First-principles data

pristine ruthenium (0001) surface, one impact of a neutral 75 eV Ar atom, incident along the normal, aimed at a point 0.1 Å from the middle of the widest gap between the top atoms, on a line that passes 1.46 Å from Ru at the top and 1.58 Å from Ru at the top, slab at 0 K / DFT-r2SCAN (remark: not checked against measurements; a longer run might end differently; not converged with the k-mesh; one trajectory, not a mean) / lasting energy change (of the relaxed slab and whatever left it, at rest, over the untouched slab and the free projectile) 3.58 eV
rearranged form of bare β-Si3N4(0001), one impact of a neutral 25 eV Cl atom, incident along the normal, on a line that passes 1.78 Å from N 0.8 Å below the top and 0.46 Å from Si 1.9 Å below the top, slab at 0 K / DFT-r2SCAN (remark: not checked against measurements; one trajectory, not a mean) / lasting energy change (of the relaxed slab holding the Cl and whatever left it, at rest, over the untouched slab and the free projectile) -1.70 eV